Formula; Space group; Theory; Calculated widest gap near the Fermi level [eV]; Calculated gap between filled and empty levels [eV]
thallium aluminum iodide (TlAlI4); P21/c, no. 14; DD-RSH-CAM; 5.420; 5.420